First-principles data

cesium sodium mercury sulfide (CsNaHgS2) [Cmme]
functional: r²SCAN+rVV10
valence-band separation Ev1 − Ev2: 0.06 eV

Sr2SnTe4 [Ama2]
functional: r²SCAN+rVV10
valence-band separation Ev1 − Ev2: 0.00 eV

SrPbSiS4 [P21/m]
functional: r²SCAN+rVV10
valence-band separation Ev1 − Ev2: 0.00 eV

intermetallic TaIrCuAl [F-43m]
functional: r²SCAN
valence-band separation Ev1 − Ev2: 0.00 eV

K2SeS5 [P1]
functional: r²SCAN+rVV10
valence-band separation Ev1 − Ev2: 0.14 eV

NaCs2BP2 [C2/m]
functional: r²SCAN+rVV10
valence-band separation Ev1 − Ev2: 0.05 eV

strontium phosphide (Sr3P2) [I-42d]
functional: r²SCAN+rVV10
valence-band separation Ev1 − Ev2: 0.00 eV

cesium beryllium hafnium sulfide (Cs2BeHfS4) [Fddd]
functional: r²SCAN+rVV10
valence-band separation Ev1 − Ev2: 0.00 eV

Cs3B3O4(OH)4·2H2O [Cmc21]
functional: r²SCAN
valence-band separation Ev1 − Ev2: 0.02 eV

RbZnInO3 [P21/m]
functional: r²SCAN
valence-band separation Ev1 − Ev2: 0.01 eV

Cu2RbBr2Cl [Cmcm]
functional: r²SCAN+rVV10
valence-band separation Ev1 − Ev2: 0.00 eV

rubidium lead bromide (RbPb2Br5) [I4/mcm]
functional: r²SCAN+rVV10
valence-band separation Ev1 − Ev2: 0.00 eV

C10H8N2O2S2Sn [P-1]
functional: r²SCAN+rVV10
valence-band separation Ev1 − Ev2: 0.09 eV

Si5O25P6 [R-3]
functional: r²SCAN
valence-band separation Ev1 − Ev2: 0.00 eV

AuRbSeS2 [C2/c]
functional: r²SCAN+rVV10
valence-band separation Ev1 − Ev2: 0.14 eV

TbO2H2Br [P21/m]
functional: r²SCAN+rVV10
valence-band separation Ev1 − Ev2: 0.10 eV

YHI2 [R3m]
functional: r²SCAN+rVV10
valence-band separation Ev1 − Ev2: 0.34 eV

GaPO2S2 [P1]
functional: r²SCAN
valence-band separation Ev1 − Ev2: 0.84 eV

BaP2TeO8 [C2/m]
functional: r²SCAN
valence-band separation Ev1 − Ev2: 1.13 eV

C16H8F4N2 [C2/c]
functional: r²SCAN+rVV10
valence-band separation Ev1 − Ev2: 0.00 eV

potassium promethium yttrium selenide (K3Pm2YSe6) [C2/m]
functional: r²SCAN+rVV10
valence-band separation Ev1 − Ev2: 0.00 eV

sodium magnesium indium chloride (NaMg2In2Cl7) [C2/m]
functional: r²SCAN+rVV10
valence-band separation Ev1 − Ev2: 0.12 eV

lithium dysprosium zirconium sulfide (LiDyZrS4) [Imma]
functional: r²SCAN
valence-band separation Ev1 − Ev2: 0.04 eV

C6H12O14P2Zn [P-1]
functional: r²SCAN+rVV10
valence-band separation Ev1 − Ev2: 0.03 eV